Calculated properties

We ran HISS on the (11-20) surface of ScCuOS (space group R-3m) (9.0 Å film) and found that its electron affinity is 3.29 eV.
When Ti2ZrHfN4 (space group P4/mmm) is calculated with hybrid DFT (HSE06), the density of states within about 0.4 eV of the Fermi energy is 0.346 states/eV per atom.